compound, space group, theory, result
cubic SnK2H6, Fm-3m, "r2SCAN with the gap of HSE06, with independent particles", imaginary refractive index k of the film at 193 nm 1.30; refractive index n of the film at 193 nm 2.64
orthorhombic Ga2Ge2S7, Cmc2_1, "r2SCAN with the gap of HSE06, with independent particles", imaginary refractive index k of the film at 193 nm 1.72; refractive index n of the film at 193 nm 2.77
trigonal Zr4CN2Cl2, P-3m1, "r2SCAN+D4, with independent particles", imaginary refractive index k of the film at 193 nm 1.11; refractive index n of the film at 193 nm 2.08
orthorhombic Ni2Fe, Immm, "r2SCAN, with independent particles", imaginary refractive index k of the film at 193 nm 1.57; refractive index n of the film at 193 nm 1.15
tetragonal Hg2Mg2Te3I2, I-4m2, "r2SCAN+rVV10 with the gap of HSE06, with independent particles", imaginary refractive index k of the film at 193 nm 1.68; refractive index n of the film at 193 nm 2.27
YIrH6, P3221, "r2SCAN with the gap of HSE06, with independent particles", imaginary refractive index k of the film at 193 nm 1.47; refractive index n of the film at 193 nm 2.39
orthorhombic OsReB4, Pmma, "r2SCAN, with independent particles", imaginary refractive index k of the film at 193 nm 2.30; refractive index n of the film at 193 nm 2.34; thickness needed to block 193 nm light to OD 3 45 nm
Li3Se4, P1, "r2SCAN+rVV10 with the gap of HSE06, with independent particles", imaginary refractive index k of the film at 193 nm 0.98; refractive index n of the film at 193 nm 2.28
La3Mg2Sb3O14, R-3m, "r2SCAN with the gap of HSE06, with independent particles", imaginary refractive index k of the film at 193 nm 0.34; refractive index n of the film at 193 nm 2.33
GaNbO4, C2/m, "r2SCAN with the gap of HSE06, with independent particles", imaginary refractive index k of the film at 193 nm 0.96; refractive index n of the film at 193 nm 2.82
SrCaSbBr, R3m, "r2SCAN with the gap of HSE06, with independent particles", imaginary refractive index k of the film at 193 nm 1.47; refractive index n of the film at 193 nm 1.70
tetragonal Os2BaSi2, I4/mmm, "r2SCAN, with independent particles", imaginary refractive index k of the film at 193 nm 1.73; refractive index n of the film at 193 nm 1.92; thickness needed to block 193 nm light to OD 3 61 nm
Rb2GdYS4, R-3m, "r2SCAN with the gap of HSE06, with independent particles", imaginary refractive index k of the film at 193 nm 0.83; refractive index n of the film at 193 nm 2.48
PbHfO3, R3c, "r2SCAN with the gap of HSE06, with independent particles", imaginary refractive index k of the film at 193 nm 1.43; refractive index n of the film at 193 nm 3.09
rhombohedral ScYLiNaSeS3, R-3m, "r2SCAN with the gap of HSE06, with independent particles", imaginary refractive index k of the film at 193 nm 1.17; refractive index n of the film at 193 nm 2.24
Al2Ti2TaNbO12, Cm, "r2SCAN with the gap of HSE06, with independent particles", imaginary refractive index k of the film at 193 nm 1.26; refractive index n of the film at 193 nm 2.24
rhombohedral MnNi2S3, R3m, "r2SCAN with the gap of HSE06, with independent particles", imaginary refractive index k of the film at 193 nm 1.36; refractive index n of the film at 193 nm 2.35
monoclinic WMnO4, P2/c, "r2SCAN+U with the gap of HSE06, with independent particles", imaginary refractive index k of the film at 193 nm 1.17; refractive index n of the film at 193 nm 2.28
hexagonal Ta2SrN4, P6_3, "r2SCAN with the gap of HSE06, with independent particles", imaginary refractive index k of the film at 193 nm 1.16; refractive index n of the film at 193 nm 2.24
monoclinic YBaK2Se3Br, P2_1/m, "r2SCAN with the gap of HSE06, with independent particles", imaginary refractive index k of the film at 193 nm 1.15; refractive index n of the film at 193 nm 2.16
orthorhombic LiNaTe, Pnma, "r2SCAN+rVV10 with the gap of HSE06, with independent particles", imaginary refractive index k of the film at 193 nm 2.23; refractive index n of the film at 193 nm 1.92
monoclinic ZrCu3O4, C2/m, "r2SCAN+U with the gap of HSE06, with independent particles", imaginary refractive index k of the film at 193 nm 1.22; refractive index n of the film at 193 nm 1.96
monoclinic In2PdIr, P2_1, "r2SCAN+rVV10, with independent particles", imaginary refractive index k of the film at 193 nm 1.97; refractive index n of the film at 193 nm 1.78; thickness needed to block 193 nm light to OD 3 54 nm
Na3Se4, P1, "r2SCAN+rVV10 with the gap of HSE06, with independent particles", imaginary refractive index k of the film at 193 nm 1.12; refractive index n of the film at 193 nm 2.19